Q: What does MACE-MPA-0 (machine-learned potential) give for tetragonal Mn2AgSnSe4 [I-42m, No. 121]?
A: The lowest optical phonon at the zone centre (negative if imaginary) is 40.86 cm⁻¹.